Simulation summary

crystal, space group, case, functional, ΔEf [eV]
NaGaO2, "R-3m, #166", "neutral V_O, O-rich", HSE06 hybrid DFT, 5.5
Zr8N5, "C2/m, #12", "neutral V_N, N-rich", r2SCAN meta-GGA, 3.4
ZnBeO2, "I-42d, #122", "neutral V_Zn, Zn-rich", r2SCAN meta-GGA, 6.0
Zr3CN2, "P-3m1, #164", "neutral V_N, N-rich", r2SCAN meta-GGA, 3.6
Ca2Ag2Zn, Immm, "neutral Ca vacancy, Ca-rich", r2SCAN meta-GGA, 1.9
orthorhombic perovskite CaVO3, -, "neutral Vac_V, V-rich", r2SCAN+U, 5.0
Zr2NbC3, "Pnma, #62", "neutral V_C, C-rich", r2SCAN meta-GGA, 0.4
stannite CuZn2InS4, -, "neutral V_Cu, Cu-rich", r2SCAN meta-GGA, 0.9
anti-bixbyite Mg3N2, -, "neutral V_N, N-rich", r2SCAN+rVV10, 4.0
CsSb2S4, "P-1, #2", "neutral V_S, S-rich", r2SCAN+rVV10, 0.7
CdInSbTe, "R3m, #160", "neutral V_Cd, Cd-rich", r2SCAN+rVV10, 2.0
TiMoN2, P-6m2, "neutral N vacancy, N-rich", r2SCAN meta-GGA, 1.5
Bi2(SO4)3, "C2/c, #15", "neutral V_O, O-rich", r2SCAN meta-GGA, 2.5
Bi2SbTe3, P-3m1, "neutral Te vacancy, Te-rich", r2SCAN+rVV10, 1.8
Rb4AuI3, "Cmmm, #65", "neutral V_I, I-rich", r2SCAN+rVV10, 3.6
Ag2ZnSiO4, "Pc, #7", "neutral V_O, O-rich", HSE06 hybrid DFT, 3.7
K(HF)(H2PO4), "P21/c, #14", "neutral V_O, O-rich", r2SCAN meta-GGA, 3.5
BaNiF4, "Cmc21, #36", "neutral V_Ni, Ni-rich", r2SCAN meta-GGA, 4.2
ScZr2N, "P63/mmc, #194", "neutral V_N, N-rich", DFT (PBEsol), 4.0
GaAlSb2, "P-4m2, #115", "neutral V_Ga, Ga-rich", r2SCAN meta-GGA, 2.8
CuHgTe2, "I-42d, #122", "neutral V_Hg, Hg-rich", r2SCAN+rVV10, 1.6
CaCu3V4O12, "Im-3, #204", "neutral Vac_O, O-rich", r2SCAN meta-GGA, 3.5
Ba3Ge2B6O16, "P-1, #2", "neutral V_O, O-rich", r2SCAN meta-GGA, 3.9
Bi2SbTe2S, "P-3m1, #164", "neutral V_Sb, Sb-rich", r2SCAN+rVV10, 1.9